DFT results

Sn3PbSSe2Te (space group I4/mmm) was studied in PET-MAD-S 1.6 (machine-learned potential) (remark: doubtful: the cell and its end members may not have kept one structure), where its mixing energy relative to Sn4SSe2Te and Pb4SSe2Te in the P4/mmm structure equals 0.769 meV atom⁻¹.
Within HSE06, ZrV4Ru5(110) (space group P4/mmm) (8.4 Å film) (remark: doubtful: it includes the strain energy of another functional's geometry) is found to have a γ_surf of 2.57 J/m2.